First-principles data

Task: estimate the DFT-PBEsol result for Ru3CoCu6Al2 in Cm (+1.5% uniaxial strain along [010]).
Answer: magnetic moment per atom 0.17 μB/atom

Q: What does HSE06+D3 give for ZrHfSeO5 in Pm, no. 6 (-0.5% uniaxial strain along [010]) (remark: doubtful)?
A: The hole effective mass (harmonic mean over directions) is 0.637 m_e.